First-principles data

With SG4, we obtain for MgTaRu2 (Fm-3m) a density of states within about 0.2 eV of the Fermi energy of 0.762 states/eV per atom and a Fermi velocity averaged over the Fermi surface of 4.061 10⁵ m/s. With HSE06, we obtain for MnAl (P4/mmm) (remark: doubtful) a wavenumber of the lowest-lying optical phonon at the Brillouin zone centre (negative if imaginary) of 280.0 1/cm. Calculations on hexagonal La2NiCuGe2 (P-6m2) with HSE06 (remark: without LO-TO splitting) yield a highest-frequency Γ mode without LO–TO splitting of 213 1/cm. Calculations on tetragonal CdHg2SeTe2 (I-4m2) with r2SCAN yield a wavenumber of the lowest-lying optical phonon at the Brillouin zone centre (negative if imaginary) of 21.00 1/cm. Calculations on tetragonal Sr2Li2CoO2S2 (I4/mmm) ([001] axis strained uniaxially by +0.75%) with LDA yield a calculated band gap E_g of 0.00 eV. Calculations on LaAu2Pb2 (I4/mmm) with MACE-MPA-0 (machine-learned potential) (remark: doubtful: it relaxed to a cell whose proportions differ from the given one's by over 8%; without LO-TO splitting) yield a highest-frequency Γ mode without LO–TO splitting of 133 1/cm. With PBEsol+SOC, we obtain for orthorhombic InAl3AsSb3 (Amm2) a volume per atom of 28.8 Å³ per atom. Calculations on monoclinic CsRbGe2F6 (Pm) with GW (G0W0@r²SCAN) yield a calculated band gap E_g of 6.42 eV.